Calculated properties

| formula | space group | theory | result |
|---|---|---|---|
| C21H30CuF6Sb | R3 | r²SCAN+rVV10 | electrons per atom (filled shells, Cu 3d) 9.6; band centre from the valence band top (filled shells, Cu 3d) -1.03 eV; electrons per atom (filled shells, C 2p) 2.9; band centre from the valence band top (filled shells, C 2p) -3.68 eV; electrons per atom (filled shells, Sb 5s) 0.6; band centre from the valence band top (filled shells, Sb 5s) -9.35 eV |
| Cl5K2Sc | Pnma | r²SCAN+rVV10 | electrons per atom (filled shells, K 3p) 6.0; band centre from the valence band top (filled shells, K 3p) -11.42 eV; electrons per atom (filled shells, Sc 3d) 1.5; electrons per atom (filled shells, Cl 3p) 5.6; band centre from the valence band top (filled shells, Cl 3p) -1.31 eV |
| CaRh6SbAs3 | P-6m2 | r2SCAN | electrons per atom (filled shells, As 4s) 1.6; band centre from the Fermi level (filled shells, As 4s) -12.20 eV; electrons per atom (filled shells, As 4p) 3.5; band centre from the Fermi level (filled shells, As 4p) -4.64 eV |
| Y4PtGa3 | Pmm2 | r2SCAN | electrons per atom (filled shells, Ga 4p) 2.5; band centre from the Fermi level (filled shells, Ga 4p) -1.86 eV |
| Ag9AlS6 | P1 | r2SCAN | electrons per atom (filled shells, Ag 4d) 9.8; band centre from the valence band top (filled shells, Ag 4d) -3.58 eV; electrons per atom (filled shells, Al 3p) 1.7; electrons per atom (filled shells, S 3p) 4.9; band centre from the valence band top (filled shells, S 3p) -3.03 eV |
| AlCoCuO4 | P4_1 | r²SCAN+U | electrons per atom (filled shells, Cu 3d) 9.1; band centre from the valence band top (filled shells, Cu 3d) -3.49 eV; electrons per atom (filled shells, Co 3d) 7.2; band centre from the valence band top (filled shells, Co 3d) -1.88 eV; electrons per atom (filled shells, Al 3p) 0.6; band centre from the valence band top (filled shells, Al 3p) -4.48 eV |
| F6GaHgTl | P312 | r2SCAN | electrons per atom (filled shells, Tl 6s) 1.9; band centre from the valence band top (filled shells, Tl 6s) -1.46 eV; electrons per atom (filled shells, Tl 6p) 0.3; band centre from the valence band top (filled shells, Tl 6p) -3.04 eV; electrons per atom (filled shells, Hg 5d) 9.9; band centre from the valence band top (filled shells, Hg 5d) -4.30 eV |
| Ba4P4Si | P-43n | r²SCAN+rVV10 | electrons per atom (filled shells, Ba 5p) 6.0; band centre from the valence band top (filled shells, Ba 5p) -12.98 eV; electrons per atom (filled shells, Si 3p) 2.6; electrons per atom (filled shells, P 3p) 4.6; band centre from the valence band top (filled shells, P 3p) -1.36 eV |
| Al6GeHf2 | C2/m | r2SCAN | electrons per atom (filled shells, Hf 5d) 3.4; band centre from the Fermi level (filled shells, Hf 5d) -2.47 eV; electrons per atom (filled shells, Al 3p) 2.1; band centre from the Fermi level (filled shells, Al 3p) -3.87 eV; electrons per atom (filled shells, Ge 4s) 1.3; band centre from the Fermi level (filled shells, Ge 4s) -8.91 eV |
| Ba2NiRhSi2 | P-4m2 | r²SCAN+rVV10 | electrons per atom (filled shells, Si 3p) 3.3; band centre from the Fermi level (filled shells, Si 3p) -2.98 eV |
| F8Na3Zr | Cmcm | r2SCAN | electrons per atom (filled shells, Zr 4d) 1.5; band centre from the valence band top (filled shells, Zr 4d) -2.02 eV; electrons per atom (filled shells, F 2p) 5.6; band centre from the valence band top (filled shells, F 2p) -0.97 eV |
| In3S6Sb | P2_1/m | r²SCAN+rVV10 | electrons per atom (filled shells, In 5s) 0.9; band centre from the valence band top (filled shells, In 5s) -5.94 eV; electrons per atom (filled shells, In 5p) 1.5; electrons per atom (filled shells, Sb 5s) 1.9; band centre from the valence band top (filled shells, Sb 5s) -7.78 eV; electrons per atom (filled shells, Sb 5p) 2.3 |
| Ba2SiAsP | Pmmn | r²SCAN+rVV10 | electrons per atom (filled shells, Ba 5p) 6.0; band centre from the Fermi level (filled shells, Ba 5p) -13.76 eV; electrons per atom (filled shells, Si 3p) 3.0; electrons per atom (filled shells, As 4s) 1.7; band centre from the Fermi level (filled shells, As 4s) -10.41 eV; electrons per atom (filled shells, As 4p) 4.5 |
| AcIO6Zn | P312 | r2SCAN | electrons per atom (filled shells, Zn 3d) 9.9; band centre from the valence band top (filled shells, Zn 3d) -3.97 eV; electrons per atom (filled shells, Ac 6d) 1.0; band centre from the valence band top (filled shells, Ac 6d) -3.19 eV; electrons per atom (filled shells, Ac 5f) 0.4; band centre from the valence band top (filled shells, Ac 5f) -2.54 eV |
| AlBa2Ge2 | Ibam | r2SCAN | electrons per atom (filled shells, Ba 5p) 6.0; band centre from the Fermi level (filled shells, Ba 5p) -13.75 eV; electrons per atom (filled shells, Al 3p) 2.1; band centre from the Fermi level (filled shells, Al 3p) -3.99 eV; electrons per atom (filled shells, Ge 4s) 1.6; band centre from the Fermi level (filled shells, Ge 4s) -7.65 eV |
| As2CaFeRu | I-4m2 | r2SCAN | electrons per atom (filled shells, Fe 3d) 6.7; band centre from the Fermi level (filled shells, Fe 3d) -3.05 eV; electrons per atom (filled shells, Ru 4d) 7.5; band centre from the Fermi level (filled shells, Ru 4d) -2.78 eV; electrons per atom (filled shells, As 4s) 1.7; band centre from the Fermi level (filled shells, As 4s) -11.98 eV |
| RbScAs2O7 | P21/c | r2SCAN | electrons per atom (filled shells, As 4p) 1.2; band centre from the valence band top (filled shells, As 4p) -4.44 eV; electrons per atom (filled shells, O 2p) 5.0; band centre from the valence band top (filled shells, O 2p) -2.05 eV |
| Ag4CaSb2 | R-3m | r2SCAN | electrons per atom (filled shells, Ag 4d) 9.9; band centre from the Fermi level (filled shells, Ag 4d) -5.12 eV; electrons per atom (filled shells, Sb 5s) 1.8; band centre from the Fermi level (filled shells, Sb 5s) -9.81 eV; electrons per atom (filled shells, Sb 5p) 4.4; band centre from the Fermi level (filled shells, Sb 5p) -2.97 eV |
| Pb2Se4Si | P2_1/c | r²SCAN+rVV10 | electrons per atom (filled shells, Pb 6s) 1.9; band centre from the valence band top (filled shells, Pb 6s) -7.01 eV; electrons per atom (filled shells, Pb 6p) 1.6; electrons per atom (filled shells, Si 3p) 2.3; electrons per atom (filled shells, Se 4p) 4.5; band centre from the valence band top (filled shells, Se 4p) -2.02 eV |
| GeN2STi4 | P-6m2 | r2SCAN | electrons per atom (filled shells, Ti 3d) 2.7; band centre from the Fermi level (filled shells, Ti 3d) -3.01 eV; electrons per atom (filled shells, Ge 4s) 1.5; band centre from the Fermi level (filled shells, Ge 4s) -8.99 eV; electrons per atom (filled shells, Ge 4p) 2.9; band centre from the Fermi level (filled shells, Ge 4p) -3.35 eV |
| Fe15GaGe4 | P4/mmm | r2SCAN | electrons per atom (filled shells, Fe 3d) 6.8; band centre from the Fermi level (filled shells, Fe 3d) -2.80 eV; electrons per atom (filled shells, Ga 4s) 1.3; band centre from the Fermi level (filled shells, Ga 4s) -7.70 eV; electrons per atom (filled shells, Ga 4p) 2.7; band centre from the Fermi level (filled shells, Ga 4p) -4.02 eV |
| F7Tl4W | C2/m | r²SCAN+U | electrons per atom (filled shells, Tl 6s) 1.8; band centre from the valence band top (filled shells, Tl 6s) -4.06 eV; electrons per atom (filled shells, Tl 6p) 0.5; band centre from the valence band top (filled shells, Tl 6p) -4.35 eV; electrons per atom (filled shells, W 5d) 3.8; band centre from the valence band top (filled shells, W 5d) -2.50 eV |
| MnN2Sc | C2/m | r2SCAN | electrons per atom (filled shells, Mn 3d) 5.1; band centre from the valence band top (filled shells, Mn 3d) -3.36 eV; electrons per atom (filled shells, Sc 3d) 1.4; band centre from the valence band top (filled shells, Sc 3d) -3.82 eV; electrons per atom (filled shells, N 2p) 4.3; band centre from the valence band top (filled shells, N 2p) -3.81 eV |
| F2NpO4P | Pmmn | r²SCAN+rVV10 | electrons per atom (filled shells, O 2p) 4.8; band centre from the valence band top (filled shells, O 2p) -3.77 eV; electrons per atom (filled shells, F 2p) 5.3; band centre from the valence band top (filled shells, F 2p) -4.16 eV |